| Crystal | Space group | Method | Result |
|---|---|---|---|
| Al$_6$PAs$_5$ | C222 | PET-MAD-S 1.6 (machine-learned potential) | shear modulus (Hill average) 41.14 GPa; Young's modulus (Hill average) 103.1 GPa; Poisson's ratio (Hill average) 0.253; Vickers hardness (empirical estimate) 6.212 GPa; longitudinal speed of sound in a polycrystal 5.975 km/s; transverse speed of sound in a polycrystal 3.435 km/s |
| YSc2InN4 | R3m | MACE-MPA-0+D3(BJ) (machine-learned potential) | shear modulus (Hill average) 123.4 GPa; Young's modulus (Hill average) 302.5 GPa; elastic constant C11 372.5 GPa; elastic constant C12 109.7 GPa; elastic constant C13 92.94 GPa; elastic constant C33 324.3 GPa |